Computed values

monoclinic La6NSe3S2 (space group C2/m), neutral vacancy on the La sublattice (V(La)) (site 1 of 2), 36-atom supercell, referenced to the pure elements by LDA (remark: doubtful: it includes the strain energy of another functional's geometry) → formation energy E_f 3.01 eV
LaCuZnGa2 (space group I-4m2), neutral Cu vacancy, 25-atom cell, from the pure elements by PBEsol → formation energy E_f 1.06 eV
tetragonal Cs2IrClBr5 (space group I4mm), neutral vacancy on the Cs sublattice (V(Cs)), 36-atom supercell, referenced to the pure elements by LDA (remark: doubtful: it includes the strain energy of another functional's geometry) → formation energy E_f 5.62 eV
cubic UNi4Zn (space group F-43m), neutral vacancy on the U sublattice (V(U)), 24-atom supercell, referenced to the pure elements by PBEsol → formation energy E_f 2.44 eV